First-principles data

Calculations on KCu3O2 in P-3m1, trigonal with HSE06 hybrid DFT yield a volume of 19.9 Å³ per atom.